(100)-oriented CoNi surface (Pnma, no. 62); PBEsol; electron work function: 5.0 eV
(01-13)-oriented Ti₂MoFe₆ surface (P-3m1, no. 164); r2SCAN; electron work function: 4.6 eV
(311)-oriented D03 Fe₃Al surface; r2SCAN; electron work function: 4.0 eV
(012)-oriented Mn₂RhPt surface (Pmmm, no. 47); r2SCAN; electron work function: 4.7 eV
(111)-oriented Ta₃W surface (Pm-3n, no. 223); r2SCAN; electron work function: 4.0 eV
(100)-oriented B1 ThC surface; PBEsol; electron work function: 2.9 eV
(010)-oriented Mn₅ZnN₂ surface (Cmmm, no. 65); r2SCAN; electron work function: 3.7 eV
HfFe (Cmcm), (130) surface; r2SCAN; electron work function: 3.8 eV
Cr5Mn4FeH10 (P4/m), (210) surface; r2SCAN; electron work function: 3.9 eV
(301)-oriented Mn₂Be surface (I4/mcm, no. 140); r2SCAN; electron work function: 4.1 eV
(10-11)-oriented CoRu surface (P6₃/mmc, no. 194); r2SCAN; electron work function: 4.6 eV
(011)-oriented NaIn₃ surface (Pnma, no. 62); r2SCAN; electron work function: 3.2 eV
Hf3O (R-3c), (11-20) surface; r2SCAN; electron work function: 3.8 eV
(10-12)-oriented Co₂NiGa₃ surface (P-3m1, no. 164); r2SCAN; electron work function: 4.8 eV
(102)-oriented LaTiN₂ surface (P4/nmm, no. 129); PBEsol; electron work function: 3.6 eV
(111)-oriented Ti₂NiB₃ surface (Pmmm, no. 47), no spin; r2SCAN; electron work function: 4.4 eV
(112)-oriented Pd₈AuAl₂ surface (C2/m, no. 12); r2SCAN; electron work function: 4.9 eV
(001)-oriented TaFe₃ surface (Cmcm, no. 63); r2SCAN; electron work function: 4.9 eV
Ca6Mg3Al (P21/m), (31-1) surface; r2SCAN; electron work function: 3.2 eV
(112)-oriented Ca₂CuNiN₂ surface (P4₂/mnm, no. 136); PBEsol; electron work function: 3.4 eV
(110)-oriented VCoAl₂ surface (P4/mmm, no. 123); r2SCAN; electron work function: 4.5 eV
(310)-oriented TiW₄SiB₂ surface (I4/mcm, no. 140); r2SCAN; electron work function: 4.4 eV
(11-2)-oriented Co₂RuBe₃ surface (C2/m, no. 12); r2SCAN; electron work function: 4.8 eV
(0001)-oriented 1T-VS₂ surface; r2SCAN+D4; electron work function: 5.7 eV
(150)-oriented MoFe₂B₄ surface (Immm, no. 71); r2SCAN; electron work function: 4.7 eV
Y2CrNiSi4 (Pmmn), (101) surface; r2SCAN; electron work function: 3.3 eV
FeNi2 (Cmcm), (001) surface; r2SCAN; electron work function: 5.0 eV
(321)-oriented TiW₄Si₃ surface (I4/mcm, no. 140); r2SCAN; electron work function: 4.3 eV
(11-20)-oriented MoMn₄Ru₃ surface (P-6m2, no. 187); r2SCAN; electron work function: 4.0 eV
(110)-oriented zinc-blende VN surface; r2SCAN; electron work function: 4.3 eV [measured: VN (Fm-3m): work function 2.75 eV (thermionic emission)]
(111)-oriented Mn₂Ir surface (Cmmm, no. 65); r2SCAN; electron work function: 4.2 eV
SnGe (P21/m), (110) surface; r2SCAN; electron work function: 4.5 eV